Computed values

When SnTa2O6 [Pnma] is calculated with an optimally tuned hybrid (PBE-based, with a spin-orbit correction), the calculated excess of the least direct gap over the band gap, by the optimally tuned hybrid is 0.22 eV.
We ran an optimally tuned hybrid (PBE-based, with a spin-orbit correction) on CuCd2GaTe4 [I-42m] and found that its calculated excess of the least direct gap over the band gap, by the optimally tuned hybrid is 0.00 eV.
We ran an optimally tuned hybrid (PBE-based, with a spin-orbit correction) on wurtzite MgTe [P6_3mc] and found that its calculated excess of the least direct gap over the band gap, by the optimally tuned hybrid is 0.00 eV.
When beta-ZrNCl is calculated with an optimally tuned hybrid (PBE-based, with a spin-orbit correction), the calculated excess of the least direct gap over the band gap, by the optimally tuned hybrid is 0.44 eV.
We ran an optimally tuned hybrid (PBE-based, with a spin-orbit correction) on monoclinic AlNbO4 and found that its calculated excess of the least direct gap over the band gap, by the optimally tuned hybrid is 0.24 eV.
We ran an optimally tuned hybrid (PBE-based, with a spin-orbit correction) on CdZn2S3 [Cc] and found that its calculated excess of the least direct gap over the band gap, by the optimally tuned hybrid is 0.00 eV.
When Na2ZnSiO4 [Pc] is calculated with an optimally tuned hybrid (PBE-based, with a spin-orbit correction), the calculated excess of the least direct gap over the band gap, by the optimally tuned hybrid is 0.20 eV.
We ran an optimally tuned hybrid (PBE-based, with a spin-orbit correction) on Sr3Sc4O9 [R3] and found that its calculated excess of the least direct gap over the band gap, by the optimally tuned hybrid is 0.04 eV.
When MgO is calculated with an optimally tuned hybrid (PBE-based), the calculated excess of the least direct gap over the band gap, by the optimally tuned hybrid is 0.00 eV, the tuned share of exact exchange at short range is 34.4 % and the spread of the Wannier function that it's tuned on is 0.88 Å².
When AgCd2InS4 [Pmn2_1] is calculated with an optimally tuned hybrid (PBE-based, with a spin-orbit correction), the calculated excess of the least direct gap over the band gap, by the optimally tuned hybrid is 0.00 eV.
We ran an optimally tuned hybrid (PBE-based, with a spin-orbit correction) on thortveitite-type Ca2As2O7 and found that its calculated excess of the least direct gap over the band gap, by the optimally tuned hybrid is 0.00 eV.
We ran an optimally tuned hybrid (PBE-based) on CaAl2O4 [P2_1] and found that its calculated excess of the least direct gap over the band gap, by the optimally tuned hybrid is 0.11 eV, its tuned share of exact exchange at short range is 35.9 % and its spread of the Wannier function that it's tuned on is 0.93 Å².
When Cu2AlBO4 [I-4] is calculated with an optimally tuned hybrid (PBE-based, with a spin-orbit correction), the calculated excess of the least direct gap over the band gap, by the optimally tuned hybrid is 0.15 eV.
We ran an optimally tuned hybrid (PBE-based, with a spin-orbit correction) on BaSrMgTeO6 [F-43m] and found that its calculated excess of the least direct gap over the band gap, by the optimally tuned hybrid is 0.00 eV.
We ran an optimally tuned hybrid (PBE-based, with a spin-orbit correction) on Ag3TaS4 [P-43m] and found that its calculated excess of the least direct gap over the band gap, by the optimally tuned hybrid is 0.62 eV.
When Rb2Ti4O9 [C2/m] is calculated with an optimally tuned hybrid (PBE-based, with a spin-orbit correction), the calculated excess of the least direct gap over the band gap, by the optimally tuned hybrid is 0.08 eV.
We ran an optimally tuned hybrid (PBE-based, with a spin-orbit correction) on Cu2Ga2Se3S [C2] and found that its calculated excess of the least direct gap over the band gap, by the optimally tuned hybrid is 0.00 eV.
We ran an optimally tuned hybrid (PBE-based, with a spin-orbit correction) on RbGeIO6 [P312] and found that its calculated excess of the least direct gap over the band gap, by the optimally tuned hybrid is 0.10 eV.
We ran an optimally tuned hybrid (PBE-based, with a spin-orbit correction) on double perovskite Sr2ScSbO6 [P2_1/c] and found that its calculated excess of the least direct gap over the band gap, by the optimally tuned hybrid is 0.00 eV.
We ran an optimally tuned hybrid (PBE-based, with a spin-orbit correction) on RbLaS4 [P4/nbm] and found that its calculated excess of the least direct gap over the band gap, by the optimally tuned hybrid is 0.47 eV.
We ran an optimally tuned hybrid (PBE-based, with a spin-orbit correction) on Ba2Cu2ZrSe5 [C2/m] and found that its calculated excess of the least direct gap over the band gap, by the optimally tuned hybrid is 0.23 eV.
We ran an optimally tuned hybrid (PBE-based, with a spin-orbit correction) on Tl4V2O7 [P-3m1] and found that its calculated excess of the least direct gap over the band gap, by the optimally tuned hybrid is 0.02 eV.
When SrO3 [Aea2] is calculated with an optimally tuned hybrid (PBE-based, with a spin-orbit correction), the calculated excess of the least direct gap over the band gap, by the optimally tuned hybrid is 0.00 eV.
We ran an optimally tuned hybrid (PBE-based, with a spin-orbit correction) on fergusonite LuNbO4 [C2/c] and found that its calculated excess of the least direct gap over the band gap, by the optimally tuned hybrid is 0.13 eV.
When BaHf(BO3)2 [R-3c] is calculated with an optimally tuned hybrid (PBE-based, with a spin-orbit correction), the calculated excess of the least direct gap over the band gap, by the optimally tuned hybrid is 0.00 eV.
When RbBiO2 [C2/c] is calculated with an optimally tuned hybrid (PBE-based, with a spin-orbit correction), the calculated excess of the least direct gap over the band gap, by the optimally tuned hybrid is 0.00 eV.
We ran an optimally tuned hybrid (PBE-based, with a spin-orbit correction) on Ag3AsS4 [Pmn2_1] and found that its calculated excess of the least direct gap over the band gap, by the optimally tuned hybrid is 0.00 eV.
When YZn3P3 [P63/mmc] is calculated with an optimally tuned hybrid (PBE-based, with a spin-orbit correction), the calculated excess of the least direct gap over the band gap, by the optimally tuned hybrid is 1.10 eV.
We ran an optimally tuned hybrid (PBE-based) on X2-Sc2SiO5 [C2/c] and found that its calculated excess of the least direct gap over the band gap, by the optimally tuned hybrid is 0.01 eV, its tuned share of exact exchange at short range is 27.3 % and its spread of the Wannier function that it's tuned on is 1.17 Å².
When CsAsSe3 [P2_1] is calculated with an optimally tuned hybrid (PBE-based, with a spin-orbit correction), the calculated excess of the least direct gap over the band gap, by the optimally tuned hybrid is 0.01 eV.
We ran an optimally tuned hybrid (PBE-based, with a spin-orbit correction) on Ag2Ga2TeS3 [C2] and found that its calculated excess of the least direct gap over the band gap, by the optimally tuned hybrid is 0.00 eV.
We ran an optimally tuned hybrid (PBE-based, with a spin-orbit correction) on CdAlSbSe [R3m] and found that its calculated excess of the least direct gap over the band gap, by the optimally tuned hybrid is 0.00 eV.